Computed values

* amorphous Ga2O3, O atom (neighbours Ga at 1.82 Å (which has 4 O), Ga at 1.83 Å (4 O), Ga at 2.18 Å (5 O); 2.43 Å from the defect) at an O vacancy (charge +2; the missing O was bonded to 3 Ga; nearest metals Ga at 1.9 Å, Ga at 2.1 Å, Ga at 2.4 Å, Ga at 3.5 Å and Ga at 3.5 Å): r2SCAN ΔSCF (remark: not checked against measurements; a learned potential made the glass; without the cell's charged background, about 0.2 eV higher per unit of positive charge) ΔBE(O 1s) relative to the O mean in the defect-free film 0.00 eV
* pristine W(110), O atom (in C4H10AlO; bonded to C and Al, and to W of the surface) of the adsorbed product of the step AlMe2(OiPr) → AlMe(OiPr)* + Me*, coverage = 0.88/nm2: PBEsol ΔSCF on r2SCAN+rVV10 geometries (remark: not checked against measurements; the product may have lower forms) core-level O 1s binding-energy shift (relative to O bonded to C and Al in gaseous AlMe2(OiPr), after adding the adsorbate-free surface's work function) -0.19 eV
* In-Ga-O in the amorphous phase (In:Ga at. ratio 1:2), O atom (neighbours Ga at 1.75 Å (which has 3 O), In at 2.15 Å (5 O), In at 2.26 Å (7 O); 2.79 Å from the defect) at an O vacancy (charge +2; the missing O was bonded to 2 Ga; nearest metals Ga at 2.2 Å, Ga at 2.7 Å, Ga at 2.9 Å, In at 3.4 Å and In at 3.5 Å): LAK ΔSCF on r2SCAN geometries (remark: not checked against measurements; a learned potential made the glass; without the cell's charged background, about 0.2 eV higher per unit of positive charge) ΔBE(O 1s) relative to the O mean in the defect-free film 0.26 eV
* amorphous InGaZnO_x (In/Ga/Zn molar ratio 1/4/1), O atom (of a hydroxyl; neighbours Ga at 1.89 Å (which has 4 O), In at 2.35 Å (6 O), Zn at 2.38 Å (5 O); H at 0.970 Å; 0.97 Å from the defect) at interstitial H (charge +1; as a hydroxyl; nearest metals Ga at 2.4 Å, In at 2.7 Å, Ga at 3.0 Å, Zn at 3.1 Å and Ga at 3.4 Å): LAK ΔSCF on r2SCAN geometries (remark: a learned potential made the glass; without the cell's charged background, about 0.2 eV higher per unit of positive charge) ΔBE(O 1s) relative to the O mean in the defect-free film 1.46 eV